* α-cristobalite SiO2(101) with 4.9 single silanols per nm², band of the Mo-N stretch of N bonded to C and Mo (mixed with the C-N stretch of N bonded to C and Mo; rock of CH3 bonded to C; one mode per cell) at the reacting site after the step O-H* + Mo(NtBu)2(NMe2)2 → O-Mo(NtBu)2(NMe2)* + HNMe2, 1.6 nm² cell: DFT-PBEsol (remark: not checked against measurements; the product may have lower forms; rough, from few k-points) I_IR per cell (in-plane, x + y) 85 km/mol
* hydroxylated monoclinic HfO2(-111), with 2.3 terminal OH and 2.3 bridging OH per nm², C atom (in C6H14O2Ti; bonded to 3 H and C; 2.4 Å above the adsorbate-free surface's top heavy atom; one of 2 alike) of the adsorbed product of the step O-H* + O-Ti(OiPr)3* → (O)2Ti(OiPr)2* + iPrOH (earlier: Ti(OiPr)4 binds at O-H and loses OiPr as iPrOH), coverage 0.76 per nm²: r2SCAN+rVV10 (remark: the product may have lower forms) C-H bond distance 1.09 Å, bonded C–C distance 1.52 Å
* theta-Al2O3 in C2/m, monoclinic, vacancy–fluorine defect pair (Vac_O–F_O), charge 0, spin 1/2, on the O site with 3 Al at a mean 1.83 Å and the O site with 3 Al at a mean 1.79 Å, about C1 symmetry, nucleus: Al with 2 O at 1.82 to 1.85 Å and 1 Al at 2.46 Å, with the most spin: PBEsol on HSE06 geometries (remark: the isotropic part lacks core polarization) isotropic ²⁷Al HFCC 29.5 MHz, ²⁷Al anisotropic hyperfine constant b (A∥ = a + 2b) 31.9 MHz
* amorphous In-Zn-O with In:Zn = 5:1, In atom (bonded to 5 O; 3.52 Å from the defect) at an O vacancy holding two H (charge +2; as one H on metal and a hydroxyl; the missing O was bonded to 3 In; nearest metals In at 2.0 Å, In at 2.3 Å, In at 2.7 Å, Zn at 2.8 Å and In at 3.5 Å): LAK on r2SCAN geometries (remark: such values missed their lab check, which had only other elements; a learned potential made the glass) ¹¹⁵In nuclear quadrupole coupling constant (C_Q) 218 MHz